DFT results

a-HfO₂ slab with 6.7 surface OH per nm², reaction O-H* + HfCp(OMe)3 → O-Hf(OMe)3* + CpH (HfCp(OMe)3 = (cyclopentadienyl)trimethoxohafnium) at a full inhibitor layer of (dimethylamino)trimethylsilane (bound by SiMe3(NMe2) + H* → SiC3H9* + C2H7N; 2.5 per nm²), surface cell area 1.19 nm² by ωB97M-V//r2SCAN+rVV10 (remark: not checked against measurements; one patch of a glass that a learned potential made) → TS energy relative to separated reactants 1.03 eV, barrier height measured from the adsorbed state 2.05 eV, change in transition-state energy due to the inhibitor (inhibited − uninhibited, most favorable site on each) 2.54 eV, ΔE_rxn (separated reactants → adsorbed products) 0.62 eV, overall reaction energy, separated reactants to separated products -0.71 eV
bare Ru(0001), reaction [C2H3O2]* + Ru(C6H6)(chd) → [C2H3O2]Ru(C6H6)* + chd (Ru(C6H6)(chd) = (benzene)(1,3-cyclohexadiene)ruthenium) at a full inhibitor layer of acetic acid (bound by AcOH → C2H3O2* + ½ H2; 7.6 per nm²), 1.57 nm² cell, gas at 10 Pa by transition-state theory on r2SCAN+rVV10 (remark: not checked against measurements; from a constrained structure, not a true saddle; the true top may be higher; with estimated vibrations) → log10 of the net turnover frequency in s⁻¹ at 150 °C, neglecting competing reactions -31.8, log10 of the net turnover frequency in s⁻¹ at 250 °C, neglecting competing reactions -25.9
bare TiN(100), bis(ethylcyclopentadienyl)ruthenium adsorbed on a full inhibitor layer of butylsilane (bound by SiH3(nBu) → SiC4H11* + ½ H2; 5.6 per nm²), less one molecule per cell,, 1.78 nm² cell, gas at 10 Pa by transition-state theory on r2SCAN+rVV10 (remark: not checked against measurements; with estimated vibrations) → log10(equilibrium coverage) of the molecularly adsorbed species at 250 °C, as a fraction of sites and with reactions neglected -9.2
amorphous RuO₂ film on Ru(0001) bearing 3.8 OH/nm² (model of the native oxide on Ru), bis(ethylcyclopentadienyl)ruthenium adsorbed on a full inhibitor layer of pyridine (bound by pyridine → pyridine*; 1.9 per nm²), less one molecule per cell,, surface cell area 1.57 nm² by rev-vdW-DF2//r2SCAN+rVV10 (remark: not checked against measurements; its electronic state is in doubt; one patch of a glass that a learned potential made) → molecular adsorption energy, E(surface + molecule) − E(surface) − E(molecule) -1.23 eV